DFT results

Calculations on adsorbed CH$_2$NH on Si-terminated Mo$_5$Si$_3$(110) with RPBE//rev-vdW-DF2 (remark: the same calculation in rev-vdW-DF2 missed its lab check) yield a surface binding energy of the adsorbate, E$_b$ (negative if bound) of -1.39 eV and an E$_{form}$ (ref. CH$_4$(g), NH$_3$(g), H$_2$(g)) of 1.07 eV.
Calculations on MoF$_3$* on Mo(110) with RPBE//rev-vdW-DF2 (remark: the same calculation in rev-vdW-DF2 missed its lab check; some starts fell apart, so it may be short-lived) yield a surface binding energy of the adsorbate, E$_b$ (negative if bound) of -3.05 eV and a formation energy (reference species: Mo(s), HF(g), H$_2$(g)) of -2.10 eV.
With rev-vdW-DF2, we obtain for InCl$_3$ adsorbed on the Ir(111)(2×2)-O surface with O in fcc hollows at 1/4 ML (coverage 0.98 per nm², intact) (remark: not checked against measurements; partly dissociated, with a bond stretched by over 18%; counts from the monomer, though the vapour can be largely dimers) an adsorption energy, negative when adsorption is favourable of -2.51 eV.
With rev-vdW-DF2//r²SCAN+rVV10, we obtain for CH$_4$ adsorbed on Si(100)-(2×1) with one NH$_2$ and one H per dimer, all NH$_2$ on the same side of the row (coverage 0.85 per nm², intact) (remark: not checked against measurements) an adsorption energy, negative when adsorption is favourable of -0.12 eV.